SOGGA11-X run on CSe2 [Pa-3], at 2 GPa (remark: doubtful: it includes the strain energy of another functional's geometry) finished: enthalpy with the P42/mnm phase taken as zero = -21.13 meV per atom